- EuNb2V2 (I4/mmm): DFT-r2SCAN calculated energy gap 0.00 eV
- GeMoO5 (P21/c): r2SCAN+rVV10 density 5.49 g/cm3, formation energy with respect to competing phases 51 meV/atom, cohesion energy 5.43 eV per atom
- GaReI6 (P-1): r2SCAN+rVV10 density 5.52 g/cm3, formation energy with respect to competing phases 7 meV/atom, cohesion energy 2.77 eV per atom
- CsFeSe2 (C2/c): DFT-r2SCAN incompressibility 23 GPa
- AlVSeS3 (Cm): r2SCAN+rVV10 formation energy -0.99 eV per atom
- Zn4TiO5 (Pm): r2SCAN+U magnetic moment per atom 0.00 Bohr magnetons per atom
- Sr2MgAlN3 (P21/c): DFT-r2SCAN volume per atom 15.0 Å³/atom
- Y6Al2O (Fm-3m): DFT-r2SCAN density 4.57 g/cm3, formation energy with respect to competing phases 77 meV/atom, cohesion energy 4.72 eV per atom, electronic density of states at the Fermi level N(EF) 0.67 per eV per atom
- Sc4Se5 (P21/c): r2SCAN+rVV10 density 4.84 g/cm3, formation energy with respect to competing phases 0 meV/atom, cohesion energy 5.34 eV per atom, electronic density of states at the Fermi level N(EF) 0.41 per eV per atom
- LaV3O6 (P21/c): r2SCAN+U formation energy -2.86 eV per atom
- W3RhP2 (I-4m2): PET-MAD, harmonic, on a structure that the potential relaxed and DFT didn't lowest Γ-point optical phonon frequency from a machine-learned potential (negative if imaginary) 9 1/cm, highest Γ-point phonon frequency without LO-TO splitting (machine-learning potential) 470 1/cm, lowest phonon frequency at cell-doubling wavevectors from a machine-learning potential (negative if imaginary) -61 1/cm, most negative phonon frequency (MLIP, 0 if no imaginary modes) -61 1/cm, maximum phonon frequency (machine-learning potential) 471 1/cm
- CuNi3O4 (C2/m): r2SCAN+U density 6.76 g/cm3, formation energy with respect to competing phases 26 meV/atom